Calculated properties

- pristine Si(100) in the p(2×2) asymmetric-dimer structure, one impact of a neutral 25 eV Kr atom, incident along the normal, aimed at a point 0.1 Å from the highest Si atom, on a line that passes 0.10 Å from Si at the top and 1.82 Å from Si 1.4 Å below the top, slab at 0 K, at the moment of the greatest force on the projectile: r²SCAN+rVV10 on r²SCAN geometries (remark: not checked against measurements; one trajectory, not a mean) PE vs. resting slab + distant projectile 5.80 eV